Computed values

At the a collision-limit estimate on ωB97M(2)//PBE0-D3(BJ) level, the gas-phase reaction Si(allyl)(OMe)3 → Si(OMe)3 + allyl (remark: not checked against measurements) shows an upper bound on log10(k∞/s⁻¹) at 200 °C of -18.5, an upper bound on log10(k∞/s⁻¹) at 300 °C of -11.9 and an upper bound on log10(k∞/s⁻¹) at 400 °C of -7.2.